| Formula | Space group | Case | Theory | Computed energy band gap [eV] | experimental value |
|---|---|---|---|---|---|
| FeAsS | P21/c | at 4.5 GPa | HSE06 | 1.48 | FeAsS (P21/c) at ambient pressure: band gap = 0.78 eV |
| KNaRbIrH₆ | F-43m | - | B1WC | 4.87 | - |